Computed values

formula; space group; system; method; remark; result
ZrIrAs; P-62m, no. 189; (10-10)-oriented surface, film thickness 5.7 Å; PET-MAD-S 1.6 (machine-learned potential); doubtful: the cells may differ in a second way, such as a distortion that only some of them made, so their differences needn't come from the stated change; E_surf 1.90 J/m2
Fe2Pd6Au; Fmmm; -; HSE06; -; magnetization M 0.94 μB/atom
La2AgSi3; Fmmm; -; r2SCAN; -; density of electronic states g(E) within roughly 0.4 eV on either side of the Fermi level 0.385 states/eV per atom
La2MnRh4Ge3; P-4m2, no. 115; neutral V_Rh (site 2 of 3), 30-atom simulation cell; r2SCAN+rVV10; not the ground state; "density of electronic states g(E) within roughly 0.4 eV on either side of the Fermi level 0.575 states/eV per atom; spin polarization near the Fermi level -4.48 %; net μ_spin per cell 12.26 Bohr magnetons; largest on-site spin moment 4.031 Bohr magnetons"
V3CrAl2C2; P3m1, no. 156; (11-20)-oriented surface, film thickness 5.7 Å; PBEsol; -; "mean NN distance 2.095 Å; z_max − z_min of the slab's atomic positions 4.427 Å; minimum distance between any two atoms 1.888 Å"
ordered NbWS2.5Se1.5; P1, no. 1; Br_Se (site 1 of 3), sublattice concentration 1/6; r2SCAN+rVV10; -; substitution energy E_sub 0.65 eV
Mo3Co3Al2; R32; (10-10) surface, 6.0 Å film; optB88-vdW; -; workfunction 4.43 eV
CoO8Cl2; -; two-dimensional (2D) nanosheet; r2SCAN; -; "unit-cell parameter a 4.801 Å; separation of the outermost nuclei along the surface normal 6.294 Å"
MgF2; Pbcn, no. 60; Bi_Mg, sublattice concentration 1/8; AM05; doubtful: it includes the strain energy of another functional's geometry; substitution energy E_sub 6.82 eV
Ti2Rh3Cu; P-3m1, no. 164; (10-10)-oriented surface, film thickness 11.1 Å; PBEsol; -; E_surf 2.54 J/m2
AgBrCl; -; neutral V_Ag in a sheet, 36-atom simulation cell; r2SCAN+D3(BJ)-ATM; doubtful; workfunction 6.56 eV
ordered Hf0.5Zr0.5W2; F-43m, no. 216; -; MACE-MPA-0 (machine-learned potential); -; atomic volume 18.7 Å³/atom
FeAl6; Cmcm, no. 63; Ni_Fe, sublattice concentration 1/4; PBEsol; -; substitution energy E_sub 0.45 eV
CdO; I4/m; -; r2SCAN; -; "unit-cell parameter a 9.066 Å; cell length c 3.760 Å"
Ti2Si; P31m, no. 157; -; LDA; -; density of electronic states g(E) within roughly 0.4 eV on either side of the Fermi level 0.755 states/eV per atom
Tl2ReCl6; Fm-3m, no. 225; (111)-oriented surface, film thickness 22.5 Å; BLYP; not the ground state; IP 5.19 eV
stibnite Sb2S3; -; Pd_Sb (3-fold site), sublattice concentration 1/16; HSE06; doubtful; "net μ_spin per cell 0.500 Bohr magnetons; largest on-site spin moment 0.053 Bohr magnetons"
PtPd4Cu3; Pmma; neutral Cu vacancy (site 1 of 3), 32-atom cell; HSEsol; -; density of electronic states g(E) within roughly 0.4 eV on either side of the Fermi level 0.510 states/eV per atom
Mn6BSi2; P-62m, no. 189; -; r2SCAN; -; "volumetric mass density 6.099 g/cm3; mean NN distance 2.343 Å; unit-cell parameter a 6.383 Å; cell length c 3.060 Å; average distance from Si to its 9 nearest neighbors 2.481 Å"
Ga3PAs2; Cmc2_1, no. 36; (010)-oriented surface, film thickness 10.2 Å; HSE06; -; theoretical E_gap 1.70 eV
InNbO4; Pnc2, no. 30; neutral In_Nb, 24-atom simulation cell; LDA; -; "net μ_spin per cell 1.998 Bohr magnetons; largest on-site spin moment 0.440 Bohr magnetons"
HfNi11P; C2/m; neutral Ni vacancy (next to 10 Ni), 26-atom cell, from the pure elements; MACE-MPA-0 (machine-learned potential); -; defect formation energy 1.17 eV
trigonal K2SiH6; -; (11-20)-oriented surface, film thickness 10.6 Å; HISS; -; theoretical smallest valence-to-conduction band gap at the same k-point 2.923 eV
FrCdCl3; P6_3/mmc, no. 194; Se_Cl, sublattice concentration 1/18; HSE06; -; "theoretical max. energy gap near EF 2.422 eV; theoretical ε(lowest unoccupied) − ε(highest occupied) 1.707 eV; net μ_spin per cell 1 Bohr magnetons; largest on-site spin moment 0.544 Bohr magnetons"